Calculated properties

compound & space group & system & functional & remark & result \\
\hline
loss of one O atom from adsorbed IrO(CH$_{2}$CHCH$_{2}$) to the Ir(111) surface, leaving Ir(CH$_{2}$CHCH$_{2}$)* and O* & - & - & r2SCAN+rVV10//rev-vdW-DF2 & this method puts whole depositions too far uphill & reaction energy at infinite separation of the adsorbed species -0.25 eV \\
amorphous In-Ga-Zn oxide (In:Ga:Zn = 2:1:2) & - & O atom (bonded to 2 In, 1 Ga and 1 Zn at 2.01 to 2.20 Å), defect-free, quenched sample 2 & HSE06 on r2SCAN geometries & such values missed their lab check; a learned potential made the glass & ¹⁷O C_Q 1.83 MHz \\
Si-Si bond cleavage in SiH$_{2}$(OH)-SiH$_{2}$OH (a cluster model of silicon) by OH⁻ in aqueous solution & - & with 3 extra explicit water molecules and 1 M etchant, via an associative route & DLPNO-CCSD(T)/CBS//B3LYP-D4 plus ωB97M-V/SMD solvation & this method missed its lab check & G$_{rel}$ of the reactant complex (RC) at 25 °C, with the infinitely separated reactants set to zero -18.2 kJ/mol; Gibbs free energy of the first transition state (Si-O bond formation and H transfer) relative to the separated reactants at 25 °C 27.5 kJ/mol; G(first intermediate, adduct) − G(separated reactants) at 25 °C 13.3 kJ/mol; ΔG(separated reactants → TS2) for Si–Si bond cleavage at 25 °C 35.4 kJ/mol; Gibbs energy of the 2nd intermediate with respect to the infinitely separated reactants at 25 °C (bond ruptured, new group attached to the centre) 2.1 kJ/mol; G$_{rel}$ of the 3rd TS (H transfer, T = 25 °C, zero at separated reactants) 8.9 kJ/mol \\
aqueous conversion of [In(C4H4O6)(OH)(H2O)2] (distorted octahedral, singlet, ligand bound by 1 alcohol OH and 2 carboxyl O, protonated at alcohol O and coordinated alcohol O) to [In(C4H4O6)(OH)(H2O)3] (octahedral, singlet, ligand bound by 1 alcohol OH and 1 carboxyl O, protonated at alcohol O and coordinated alcohol O) & - & balanced by liquid water; ligand, in any protonation state: L-tartrate & r2SCAN-D4/SMD//B3LYP-D4 with no outer waters & not checked against measurements & ΔG⦵ at 25 °C 6.1 kJ/mol \\
thermal ALD of TaSi2 on Si-terminated TaSi2(10-12) from TaCp(CO)4, then SiH4 & - & doses: 10 Pa for 2 s then 100 Pa for 10 s, with 5 s purges & a mean-field microkinetic model on optB88-vdW//rev-vdW-DF2 (worse than guessing on published processes) & this model missed its lab check; the model has no sink for the precursor's carbon, so any that stays limits growth; saturation is unsure, as dense layers rebuild the surface; no growth of TaSi2, with solid SiC favoured; that may be false, as this functional puts deposition too far uphill & net per-cycle Si growth at 400 °C 0.00 atoms/nm²; net per-cycle Ta growth at 400 °C 0.00 atoms/nm² \\
TiSi2 & Fddd & 0.2 at.% excess Si, with a the shortest axis and c the longest & r2SCAN + dilute-defect thermodynamics & this method missed its lab check on diffusion in compounds; a lower path may exist & effective E$_{a}$ of diffusion by the divacancy mechanism at 300 °C, a direction, sum of formation and migration energies 5.05 eV \\
otherwise H-covered 4H-SiC(000-1) & - & reaction H(g) + Cl* → HCl(g) (abstraction by a radical) at a surface C atom, a neighbouring C bears H, 0.98 nm² cell & r2SCAN+rVV10 & - & d(H–Cl) at the TS (bond formed) 1.97 Å; TS bond length of the C–Cl bond that is cleaved 1.90 Å; minimum possible magnitude of the imaginary frequency at the saddle point 346 cm⁻¹ \\
gas-phase reaction GaMe2(OiPr) → GaMe(OiPr) + Me & - & - & a collision-limit estimate on CCSD(T)//PBE0-D3(BJ) & not checked against measurements & log10 of the upper-bound first-order rate constant (s⁻¹) in the high-pressure limit at 200 °C -16.9; log10 of the upper-bound first-order rate constant (s⁻¹) in the high-pressure limit at 300 °C -10.8; log10 of the upper-bound first-order rate constant (s⁻¹) in the high-pressure limit at 400 °C -6.5 \\
gas-phase dissociative ionization e⁻ + WO2(OH)(OtBu) → WO(OH)(OtBu) + O⁺ + 2 e⁻ & - & - & ωB97M-V//ωB97X-D3(BJ) & not checked against measurements & E$_{th}$ (thermochemical, 0 K) 20.58 eV \\
β-Si3N4(0001) with 6.0 NH2 and 6.0 NH per nm² & - & band of the C-H stretch of CH3 bonded to N (the highest in wavenumber of 3 such; 3 modes per cell) at the reacting site after the step N-H* + Hf(NMe2)4 → N-Hf(NMe2)3* + HNMe2, 1.5 nm² cell & GGA-PBEsol & not checked against measurements; the product may have lower forms & infrared intensity per cell for polarization perpendicular to the surface 7.3 km/mol \\
clean TiC(100) surface with an adsorbed Co_4 cluster & - & putative global minimum, unreacted with the surface & RPBE & the same calculation in r2SCAN+rVV10 missed its lab check; rests on an intact structure that is metastable against reacting with the surface & cluster binding energy per atom vs. separated adatoms on the surface (positive = bound) 0.84 eV; energy cost of splitting off one atom as an isolated adatom 1.57 eV; energy per atom above the bulk-metal reference 0.94 eV; binding energy per atom relative to free atoms (positive = bound) 3.41 eV; splitting energy into 2-atom + 2-atom adsorbed clusters 1.96 eV \\
aqueous conversion of [MoCl(OH)3(H2O)2] (distorted octahedral, triplet) to [MoOCl(OH)(H2O)3] (octahedral, singlet) & - & balanced with H2O(l) & LC-ωPBE-D3(BJ)/SMD//B3LYP-D4 with no outer waters & not checked against measurements & ΔG⦵ at 25 °C 38.2 kJ/mol \\
α-aluminum(III) oxide & R-3c & P in an interstitial position, growth conditions chosen to minimise the dopant's formation energy, P chemical potential 0 eV referenced to the element & r2SCAN with HSE06 band edges & a lower state may be missing; not converged with the cell's size; an unsure finite-size correction; not checked against measurements & formation energy (charge +5, Fermi level at VBM) -8.35 eV; formation energy (charge +4, Fermi level at VBM) -6.91 eV; formation energy (charge +3, Fermi level at VBM) -4.63 eV; defect formation energy with E$_{F}$ halfway between the VBM and CBM 7.53 eV \\
wurtzite cadmium(II) selenide & - & Sn replacing Se & r2SCAN+rVV10 & - & Q$_{Bader}$(Sn), q = +4 0.92 e; Q$_{Bader}$(Sn), q = +2 0.70 e; Q$_{Bader}$(Sn), q = +1 0.01 e; Q$_{Bader}$(Sn), q = 0 -0.12 e; Q$_{Bader}$(Sn), q = -1 -0.21 e \\
wurtzite GaN & P63mc & Ag on Ga's site & DD-RSH-CAM & - & nearest-neighbor Ag-N distance (charge state +1) 2.15 Å; off-center displacement of Ag (charge state +1) 0.01 Å; nearest-neighbor Ag-N distance (charge state 0) 2.15 Å; off-center displacement of Ag (charge state 0) 0.06 Å; nearest-neighbor Ag-N distance (charge state -1) 2.16 Å; off-center displacement of Ag (charge state -1) 0.06 Å \\
gas-phase ion-pair formation e⁻ + Mo(NtBu)(NH2) → Mo(NH2)⁻ + NtBu⁺ (rearranged) + e⁻ & - & - & r2SCAN-D4//ωB97X-D3(BJ) & not checked against measurements & E$_{th}$ (thermochemical, 0 K) 10.07 eV \\
InGaZnO4 (R3m) with Sn on 6.25% of the In sites (7.7×10²⁰ cm⁻³) & - & crystal with Ga and Zn in separate layers, periodic array of neutral dopants, at the undoped r2SCAN lattice & r²SCAN & not checked against measurements & average linear lattice strain if the cell were allowed to relax 0.085 %; fractional change in the c lattice constant if the supercell were relaxed 0.188 %; strain normal to the c axis if the cell were allowed to relax 0.034 %; linear lattice strain per unit dopant concentration 1.11 Å3; calculated bandgap variation arising from impurity-induced lattice strain alone -0.012 eV \\
the reactant complex of the gas-phase abstraction RhCl3 + CH3 → RhCl2 + CH3Cl & - & doublet & PW6B95-D3(BJ)//ωB97X-D3(BJ) & not checked against measurements; a ground state's spin is unsure & H − H(separated reactants) at 298 K -213.9 kJ/mol \\
O(2×2)/Ru(0001) (θ = 0.25 ML, hcp hollow) & - & reaction H2 → H* + H* (dissociative adsorption), 1.01 nm² surface cell & r2SCAN+rVV10 & - & zero-point vibrational energy (ZPVE) correction to the barrier height, measured from the adsorbed state -0.08 eV; zero-point vibrational energy (ZPVE) correction to the TS energy, relative to the separated reactants 0.03 eV; change in the pre-reaction adsorption energy on including ZPE 0.11 eV; zero-point vibrational contribution to the energy of reaction, with the separated reactants as the zero of energy and the product as the final state 0.07 eV \\
copper (Cu) & Fm-3m & impurity-diffusion jump of one silicon atom into a neighboring copper vacancy, jump vector (0, 0.5, 0.5) in fractional coordinates, jump length 2.53 Å & PBEsol + a wind-force scattering model & the same calculation in r2SCAN missed its lab check & K (= Z*$_{w}$·ρ, j ∥ jump direction, negative along the electron flow) -293 μΩ-cm \\
isolated system of one neutral beryllium atom and one neutral lanthanum atom & - & lowest-energy state found, classical scattering from the repulsive branch, as a function of c.m. collision energy & scalar-relativistic Hartree-Fock & not checked against measurements & diffusion cross-section Q⁽¹⁾ at E = 100 eV 2.84 Å²; diffusion cross-section Q⁽¹⁾ at E = 300 eV 1.48 Å²; diffusion cross-section Q⁽¹⁾ at E = 1000 eV 0.646 Å²; diffusion cross-section Q⁽¹⁾ at E = 3000 eV 0.263 Å² \\
isolated AlN(11-20) slab of 10 cation planes built from the P6_3mc wurtzite phase & - & double-sided HCl adsorption, 1 per side per 27 Å² cell & one-shot HSE06 on r2SCAN+rVV10 orbitals and geometries & not checked against measurements; sensitive to the arrangement of H; the k-mesh can miss a band edge & mean ionization potential (IP) of the top and bottom surfaces 7.69 eV; electron affinity averaged over both surfaces 3.41 eV; calculated energy gap (counting any surface states) 4.28 eV \\
benzotriazole adsorbed on amorphous SiO2 with 4.1 F per nm² & - & 0.69 intact molecules per nm² & rev-vdW-DF2//r2SCAN+rVV10 & not checked against measurements; one small patch, and a learned potential made the glass; the surface is metastable, as it has a lower form & adsorption energy (negative if bound) -0.72 eV \\
the gas-phase reaction Mo(PF3)5 → Mo(PF3)4 + PF3 & - & - & a collision-limit estimate on CCSD(T)//PBE0-D3(BJ) & not checked against measurements & log10 of the upper-bound first-order rate constant (s⁻¹) in the high-pressure limit at 200 °C 0.3; log10 of the upper-bound first-order rate constant (s⁻¹) in the high-pressure limit at 300 °C 3.5; log10 of the upper-bound first-order rate constant (s⁻¹) in the high-pressure limit at 400 °C 5.7 \\
wurtzite GaN with Mg on 8.33% of the cation sites and Ti on 8.33% of the cation sites & - & (0001) film at 0% biaxial strain, one quasi-random Ga40Mg4Ti4N48 cell & r²SCAN & not checked against measurements & kt² 2.3 % \\
CuAu-I ordered InGaAs2 & P-4m2 & vacancy of Ga, In and Ga in alternate (001) planes (the real alloy is mostly random), charge -3, atom: As with 1 Ga at 2.43 Å and 2 In at 2.60 Å, 2.2 Å from the defect & HSE06 ΔSCF on r2SCAN geometries & such values missed their lab check; one k-point can split like atoms by about 0.3 eV & As 3d XPS chemical shift relative to the defect-free host -1.20 eV \\
reaction W(CO)$_{5}$(g) + e⁻ → W(CO)$_{4}$⁻(g) + CO(g) & - & - & r2SCAN-D4//ωB97X-D3(BJ) & not checked against measurements & E$_{th}$ (thermochemical, 0 K) -0.08 eV \\
gaseous GaMe(NMe2)2⁺ & - & doublet, cation of: bis(dimethylamido)(methyl)gallium & ωB97X-D3(BJ) & - & lowest spin population on any dimethylamino ligand from Hirshfeld analysis 0.02; maximum Hirshfeld spin population (α − β) of one N(CH₃)₂ fragment 0.95 \\
gas-phase reaction MoOF4 + SiH3NHSiH3 → MoO(N(SiH3)2)F3 + HF & - & second reactant: a molecular model of an imide bridge; surface modeled: silicon nitride & transition-state theory with Eckart tunneling on ωB97M-V//ωB97X-D3(BJ) (ωB97X-V for some structures) & not checked against measurements & log₁₀ reaction probability per collision (100 °C, high-pressure limit) -12.2; log₁₀ reaction probability per collision (200 °C, high-pressure limit) -10.9; log₁₀ reaction probability per collision (300 °C, high-pressure limit) -10.0; log₁₀ reaction probability per collision (400 °C, high-pressure limit) -9.4 \\
amorphous-phase In$_{2}$O$_{3}$ & - & O atom (bonded to 4 In; 3.23 Å from the defect) at interstitial H (charge -1; as a hydroxyl; nearest metals In at 2.6 Å, In at 2.7 Å, In at 2.8 Å, In at 2.9 Å and In at 3.0 Å) & r²SCAN & not checked against measurements; a learned potential made the glass; metals trap two of the electrons, and in HSE06 such forms are almost never as stable as charge +1; includes a lasting rearrangement of the glass; without the cell's charged background, about 0.2 eV higher per unit of positive charge; with the core hole its sign may differ & O 1s binding energy shift without final-state effects, relative to the O average in the defect-free film 0.67 eV; defect-induced initial-state shift in the O 1s binding energy of the same atom 0.39 eV \\
SiHI* dissociation to SiH* and I* on NiSi(010) with mixed Ni/Si termination (indexed with b < a < c) & - & - & RPBE//rev-vdW-DF2 & - & activation energy (E$_{a}$) relative to the adsorbed reactant state 0.21 eV \\
Ir2Si-terminated MnP-type IrSi(101) / 7 atomic planes of Ta-terminated rock-salt TaN(111) / Ir2Si-terminated MnP-type IrSi(101) junction & - & written from the bottom layer up, lattice-matched with 4:12:4 surface cells, strains up to 3.1%, close-packed rows misoriented by 13° at the lower interface and 13° at the upper, upper lead in the same crystal orientation as the lower & r²SCAN & this method missed its lab check; an idealized interface; a layer is distorted or partly rebuilt; a lower structure may exist & work of adhesion of the top IrSi on TaN 5.27 J/m^2 \\